DFT results

According to r²SCAN, monoclinic Fe₂PdPtTe₈ (C2/m) (biaxially strained by +2% in the (001) plane) has a computed energy gap of 0.00 eV. At the B3PW91 level, monoclinic CuGaTeS (Cc) (under biaxial strain of +2% in the (001) plane, other dimensions fixed) shows a computed energy gap of 1.73 eV. At the HSE06+D3(BJ) level, monoclinic C₂₆H₁₂Br₄GaS₁₄ (P2₁/m) (under biaxial strain of +1.6% in the (001) plane, other dimensions fixed) shows a computed energy gap of 0.00 eV. At the GGA-PBEsol level, tetragonal SrCdCr₂O₈ (I4̄m2) shows a computed energy gap of 2.28 eV. At the HSE level, tetragonal FeRuPt₄Ni₄ (P4mm) (biaxially strained by +1.5% in the (110) plane) shows a computed energy gap of 0.00 eV. At the vdW-DF-cx level, tetragonal HgF (I4/mmm) shows a computed energy gap of 0.65 eV. According to HSE, FeAu4Cu3 (Pmmm) (remark: doubtful: it relaxed to a cell whose proportions differ from the given one's by over 8%) has a computed energy gap of 0.00 eV. According to PBEsol+DMFT, triclinic C₄H₂₄Cl₂N₈NiO₈Se₄ (P1̄) has a computed energy gap of 3.25 eV.